Simulation summary

crystal, symmetry, case, theory, result
rock-salt TiN, Fm-3m, +3% biaxial strain in the (001) plane, GFN1-xTB (tight binding), frequency of the lowest Γ-point optical mode (negative values denote imaginary frequencies) 211.2 1/cm
TlAlZr2O6, Amm2, -, MACE-MPA-0 (machine-learned potential), cell volume per atom 19 Å^3/atom